## Ti3PN [Cmcm], (110) surface plane, slab thickness = 9.1 Å
PBEsol results
N(E) within ~0.2 eV of EF: 0.761 states/eV per atom

## Ti4C [R-3m], (10-11) surface plane, slab thickness = 5.1 Å
PBEsol results
N(E) within ~0.2 eV of EF: 1.289 states/eV per atom

## La2YSc [R3m], (11-20) surface plane, slab thickness = 7.0 Å
PBEsol results
N(E) within ~0.2 eV of EF: 1.586 states/eV per atom

## Sc5Co4Cu [P4/mmm], (110) surface plane, slab thickness = 4.3 Å
r2SCAN results
N(E) within ~0.2 eV of EF: 1.036 states/eV per atom

## Ca2MgRh3 [P63/mmc], (10-10) surface plane, slab thickness = 14.2 Å
BLYP results
N(E) within ~0.2 eV of EF: 0.831 states/eV per atom

## Au4AgSn [C2/m], (100) surface, 9.6 Å film
mBEEF results
remark: doubtful
N(E) within ~0.2 eV of EF: 0.292 states/eV per atom

## Ni2AgCuIn8 [P422], (110) surface, 4.6 Å film
BEEF-vdW results
remark: doubtful
N(E) within ~0.2 eV of EF: 0.619 states/eV per atom

## Ti2Ru5Al3 [P2/m], (110) surface plane, slab thickness = 5.5 Å
PBEsol results
N(E) within ~0.2 eV of EF: 0.790 states/eV per atom

## CoNi4 [I4/m], (100) surface plane, slab thickness = 8.2 Å
r2SCAN results
N(E) within ~0.2 eV of EF: 1.085 states/eV per atom
near-EF spin polarization: -74.36 %
maximum local spin moment: 2.159 μ_B

## Ta3WRu2 [P4/mmm], (101) surface, 12.0 Å film
GAM results
N(E) within ~0.2 eV of EF: 0.835 states/eV per atom

## VMo, film, in (001) orientation,, t_film ≈ 12 Å, surface ∥ parent {100}_cubic, outermost Mo → Re
SOGGA results
N(E) within ~0.2 eV of EF: 1.068 states/eV per atom

## NiCuSb2 [P-3m1], (10-10) surface plane, slab thickness = 3.5 Å
PBEsol results
N(E) within ~0.2 eV of EF: 0.524 states/eV per atom

## ZrCuAl [P-62m], (10-10) surface plane, slab thickness = 11.3 Å
HSE06 results
N(E) within ~0.2 eV of EF: 0.622 states/eV per atom

## HfZr4Zn5 [P4/mmm], (110) surface plane, slab thickness = 7.0 Å
r2SCAN results
N(E) within ~0.2 eV of EF: 0.898 states/eV per atom

## BaPdAlSi2 [I-4m2], (100) surface plane, slab thickness = 6.4 Å
v2-sregTM results
N(E) within ~0.2 eV of EF: 0.549 states/eV per atom

## La2HfZrPt2 [Ibam], (001) surface plane, slab thickness = 7.0 Å
HSE06 results
N(E) within ~0.2 eV of EF: 0.884 states/eV per atom

## MgNi2Al [Fm-3m], (110) surface plane, slab thickness = 10.3 Å
PBEsol results
N(E) within ~0.2 eV of EF: 0.553 states/eV per atom

## ZrTi5 [P-62m], (10-10) surface plane, slab thickness = 13.3 Å
BEEF-vdW results
N(E) within ~0.2 eV of EF: 1.448 states/eV per atom

## Mg3PtAu2 [P4/mmm]
BEEF-vdW results
N(E) within ~0.2 eV of EF: 0.319 states/eV per atom

## WCr, (001) film, about 13 Å thick ({110} on the underlying cubic axes), with Mn for the outermost Cr
r2SCAN results
remark: doubtful
N(E) within ~0.2 eV of EF: 0.550 states/eV per atom
near-EF spin polarization: -8.38 %
maximum local spin moment: 2.352 μ_B

## CaPt3Si [I4mm], (100) surface plane, slab thickness = 6.0 Å
HSE03 results
N(E) within ~0.2 eV of EF: 0.263 states/eV per atom

## TaCo5Al4 [P4/mmm], (110) surface plane, slab thickness = 7.9 Å
BLYP results
N(E) within ~0.2 eV of EF: 0.814 states/eV per atom

## Si2C [I41/amd], (110) surface, 5.7 Å film
LDA results
N(E) within ~0.2 eV of EF: 0.383 states/eV per atom

## CaCuZnAl [R3m], (11-20) surface plane, slab thickness = 4.2 Å
r2SCAN results
N(E) within ~0.2 eV of EF: 0.657 states/eV per atom